According to r²SCAN+rVV10, Cu cluster with 6 atoms on H-covered Si(110), at one H per top Si atom (minimum-energy configuration found, non-reacted with the surface) (remark: this method missed its lab check; includes a change of depth between the clusters; a larger cell may hold a lower, longer shape; rests on an intact structure that is metastable against reacting with the surface) has an energy cost of dividing into two surface-bound clusters with 4 and 2 atoms of 1.68 eV.